DFT results

O2 adsorbed on GaN(0001), F-terminated at θ = 3/4 with respect to top Ga, molecularly adsorbed at 0.95 per nm² by r2SCAN+rVV10 (remark: the slab has an unscreened polarization field) -> slab deformation energy 0.08 eV, deformation energy of the adsorbate 0.00 eV, adsorbate-surface interaction energy relative to the deformed fragments -0.31 eV, adsorption energy contribution from nonlocal vdW correlation -0.17 eV, ΔZPE_ads 0.03 eV, highest harmonic ν̃ of the adsorbate 1606 cm^-1
SiH2(NHtBu)2 adsorbed on bare bixbyite Y2O3(111), coverage 0.52 per nm², intact by r2SCAN+rVV10 -> slab deformation energy 0.85 eV, deformation energy of the adsorbate 4.17 eV, adsorbate-surface interaction energy relative to the deformed fragments -7.33 eV, adsorption energy contribution from nonlocal vdW correlation -0.75 eV
CHF3 on chlorine-terminated monoclinic HfO2(-111) with terminal and bridging Cl densities of 2.3 and 6.9 per nm², molecularly adsorbed at 0.76 per nm² by r2SCAN+rVV10 -> slab deformation energy 0.00 eV, deformation energy of the adsorbate 0.00 eV, adsorbate-surface interaction energy relative to the deformed fragments -0.26 eV, adsorption energy contribution from nonlocal vdW correlation -0.14 eV, ΔZPE_ads 0.01 eV, highest harmonic ν̃ of the adsorbate 3127 cm^-1
SiMe4 adsorbed on a free monolayer of WS2, molecularly adsorbed at 0.72 per nm² by r2SCAN+rVV10 -> slab deformation energy 0.00 eV, deformation energy of the adsorbate 0.00 eV, adsorbate-surface interaction energy relative to the deformed fragments -0.34 eV, adsorption energy contribution from nonlocal vdW correlation -0.28 eV
adsorbed trisilylamine on the clean Ni(111) surface, molecularly adsorbed at 1.20 per nm² by r2SCAN+rVV10 (remark: at best metastable, as a reacted form is lower in r2SCAN+rVV10) -> slab deformation energy 0.23 eV, deformation energy of the adsorbate 4.35 eV, adsorbate-surface interaction energy relative to the deformed fragments -9.04 eV, adsorption energy contribution from nonlocal vdW correlation -0.83 eV
MoO2Cl2 adsorbed on AlN(10-10), with one F on each top Al and one H on each top N, coverage 1.08 per nm², intact by r2SCAN+rVV10 -> slab deformation energy 0.11 eV, deformation energy of the adsorbate 0.69 eV, adsorbate-surface interaction energy relative to the deformed fragments -1.69 eV, adsorption energy contribution from nonlocal vdW correlation -0.40 eV, ΔZPE_ads 0.03 eV, highest harmonic ν̃ of the adsorbate 1047 cm^-1
acetylacetone (enol) adsorbed on zinc-blende ZnS(110), with one H2S for each top Zn, a third of them split into SH and H, coverage 0.82 per nm², intact by r2SCAN+rVV10 -> slab deformation energy 0.09 eV, deformation energy of the adsorbate 0.03 eV, adsorbate-surface interaction energy relative to the deformed fragments -0.75 eV, adsorption energy contribution from nonlocal vdW correlation -0.32 eV
SiMe3(NMe2) adsorbed on 4H-SiC(000-1), with one H on each top C atom, molecularly adsorbed at 1.02 per nm² by r2SCAN+rVV10 -> slab deformation energy 0.00 eV, deformation energy of the adsorbate 0.00 eV, adsorbate-surface interaction energy relative to the deformed fragments -0.49 eV, adsorption energy contribution from nonlocal vdW correlation -0.40 eV